Calculated properties

compound & space group & case & functional & remark & result \\
\hline
SiH2Cl2 on the Si-terminated (110) surface of Mo5Si3 & - & - & r²SCAN+rVV10//rev-vdW-DF2 & the same calculation in rev-vdW-DF2 missed its lab check on binding energies & harmonic free energy of adsorption at 10 Pa (200 °C) -0.27 eV; harmonic free energy of adsorption at 10 Pa (300 °C) -0.02 eV; harmonic free energy of adsorption at 10 Pa (400 °C) 0.23 eV \\
BHF adsorbed on Rh(111) & - & - & RPBE//rev-vdW-DF2 & the same calculation in rev-vdW-DF2 missed its lab check; some starts fell apart, so it may be short-lived & formation energy (against BH3(g), HF(g) and H2(g)) -1.69 eV \\
wz-ZnO:Mg (25 at.% of cations) with Mg in unbroken [0001] columns & - & unstrained single-domain Zn36Mg12O48 supercell & DFT (PBEsol) & the same calculation in r2SCAN+rVV10 missed its lab check & piezoelectric constant d33 13.4 pm/V; piezoelectric constant d31 -6.4 pm/V; piezoelectric constant d15 -12.3 pm/V; piezoelectric constant d33,f of a clamped film (along c) 6.67 pm/V \\
orthorhombic CdAuCa & Pnma & geometry optimized at the r²SCAN level, axis convention b < a < c & LAK + Boltzmann transport with a constant mean free path & the same calculation in r2SCAN missed its lab check; a component's sign depends on the scattering that is assumed & ordinary weak-field Hall coefficient at 295 K (negative if electron-like) (field along a) 3.11 ×10⁻¹⁰ m³/C; ordinary weak-field Hall coefficient at 295 K (negative if electron-like) (field along b) -2.24 ×10⁻¹⁰ m³/C; ordinary weak-field Hall coefficient at 295 K (negative if electron-like) (field along c) 1.61 ×10⁻¹⁰ m³/C; ordinary weak-field Hall coefficient at 295 K (negative if electron-like) (averaged over directions) 0.828 ×10⁻¹⁰ m³/C \\
amorphous Ta2O5 with 4.7 OH per nm² & - & reaction Ru(tmm)(CO)3 → Ru(tmm)(CO)2* + CO (Ru(tmm)(CO)3 = tricarbonyl(trimethylenemethane)ruthenium) at a full inhibitor layer of acetylacetone (enol) (bound by Hacac + OH* → C5H7O2* + H2O; 3.1 per nm²), less one molecule per cell,, 1.27 nm² cell, gas at 10 Pa & transition-state theory on ωB97M-V//r²SCAN+rVV10 & not checked against measurements; an unconfirmed saddle; one patch of a glass that a learned potential made; the slab has a lower form; with estimated vibrations & log10 of the net rate per site in s⁻¹, ignoring competing reactions (150 °C) -7.2; log10 of the net rate per site in s⁻¹, ignoring competing reactions (250 °C) -5.8; log10 of the net rate per site in s⁻¹, ignoring competing reactions (350 °C) -4.7 \\
bare amorphous Al2O3 & - & reaction Al(CH3COO)* + CH3COOH(g) → Al(CH3COO)2* + H* (on O) at a top Al atom (originally bonded to 3 O), 1.11 nm² cell & HSE06-D3(BJ)//r²SCAN+rVV10 & not checked against measurements; one patch of a glass that a learned potential made & reaction energy of the ligand's uptake -2.76 eV \\
reaction [Cu(H2O)6]²⁺ + C7H3NO4²⁻ ⇌ [Cu(C7H3NO4)(H2O)2] + 4 H2O in aqueous solution & - & ligand, in any protonation state: dipicolinate & PBE0-D3(BJ)/SMD//B3LYP-D4 with no outer waters & the same calculation in ωB97M-V/SMD missed its lab check; the method's mean absolute error on like measurements is 8.8 log units & log10 of the binding constant at 25 °C 27.1 \\
ZnO (zinc oxide) & - & complex formed by a substitutional N impurity at the O site and a substitutional F impurity at the O site, charge +1, spin 1/2, about Cs symmetry, nucleus: Zn with 1 N at 1.94 Å and 3 O at 1.98 to 1.99 Å, 1.94 Å from the atom with the most spin & r²SCAN on HSE06 geometries & the isotropic part lacks core polarization & isotropic ⁶⁷Zn hyperfine coupling a -24.2 MHz; axial ⁶⁷Zn hyperfine coupling b (A∥ = a + 2b) -2.94 MHz \\
a-Ga-Zn-O (cation ratio Ga:Zn = 2:1) & - & O atom (bonded to 3 Ga; 3.56 Å from the defect) at interstitial H (charge -1; as a hydroxyl; nearest metals Ga at 2.4 Å, Ga at 2.4 Å, Ga at 2.5 Å, Ga at 2.5 Å and Ga at 2.6 Å) & HSE06 on r²SCAN geometries & such values missed their lab check; a learned potential made the glass; metals trap two of the electrons, and in HSE06 such forms are almost never as stable as charge +1; the sign means little, as η is near 1 & quadrupole coupling C_Q of ¹⁷O 5.05 MHz \\
Cu diffusion in bulk fcc Al & - & - & DFT (PBEsol) & the same calculation in r2SCAN missed its lab check & activation energy including any defect formation 1.34 eV \\
Nb-substituted 2H-WSe2 (P63/mmc, 12.5% of the W sublattice, 2.0×10²¹ dopants/cm³) & - & bulk layered structure, periodically repeated neutral impurities, r2SCAN+rVV10 lattice of the pure host, spin-orbit coupling not included & TASK on r²SCAN+rVV10 geometries & not checked against measurements & number of free holes per dopant 1 \\
SiOCH model surface of methylated a-SiO2 (2.8 Si-CH3/nm², 1.4 OH/nm²) & - & reaction OH* + phenol → OPh* + H2O, 1.45 nm² surface unit cell & rev-vdW-DF2//r²SCAN+rVV10 & not checked against measurements; one patch of a glass that a learned potential made; the slab may have a lower form & reaction energy (from the separated reactants to the adsorbed products) -0.50 eV; reaction energy (from the separated reactants to the separated products) -0.23 eV; desorption energy of the gaseous product 0.27 eV \\
a-In-Ga-O (cation ratio In:Ga = 1:1) & - & In atom (neighbours O at 2.09, 2.10, 2.19 and 2.19 Å; H at 1.79 Å; nearest metal In at 3.25 Å; 1.79 Å from the defect) at an O vacancy holding one H (charge -1; as H on metal; the missing O was bonded to 3 In; nearest metals In at 1.7 Å, In at 1.9 Å, In at 2.4 Å, Ga at 3.4 Å and In at 3.4 Å) & LAK ΔSCF on r²SCAN geometries & not checked against measurements; a learned potential made the glass; metals trap two of the electrons, and in HSE06 such forms are almost never as stable as charge +1; without the cell's charged background, about 0.2 eV higher per unit of positive charge & core-level In 3d binding-energy shift (relative to its element's mean in the defect-free film) -0.75 eV \\
Ru6 cluster on Mo(110) & - & most stable isomer lying flat on the surface & r²SCAN+rVV10 & - & shortest Ru-Ru distance within the cluster 2.79 Å; shortest distance to a surface Mo atom 2.34 Å; net Bader charge on the cluster -3.24 e; net Hirshfeld spin moment on the cluster 0.0 μB; adhesion energy against the free cluster frozen in this shape (positive if bound) 30.52 eV \\
homogeneous gas reaction in which AlH(CH3)2 and Zn(C2H5)2 swap ligands to yield AlH(C2H5)(CH3) and Zn(C2H5)(CH3) & - & - & transition-state theory with Eckart tunneling on r²SCAN-D4//ωB97X-D3(BJ) & not checked against measurements; part of the path wasn't followed, so the barrier may be higher; overstated, as the saddle lies below the reactants; another path may be far faster & log10 of the rate constant in cm³ molecule⁻¹ s⁻¹ (100 °C, high-pressure limit) -9.6; log10 of the rate constant in cm³ molecule⁻¹ s⁻¹ (200 °C, high-pressure limit) -10.4; log10 of the rate constant in cm³ molecule⁻¹ s⁻¹ (300 °C, high-pressure limit) -11.2; log10 of the rate constant in cm³ molecule⁻¹ s⁻¹ (400 °C, high-pressure limit) -11.7 \\
unimolecular gas-phase decomposition of SiF(NH3) to SiF + NH3 & - & - & B2GP-PLYP-D3(BJ)//ωB97X-D3(BJ) & not checked against measurements & bond dissociation energy at 0 K 0.74 eV \\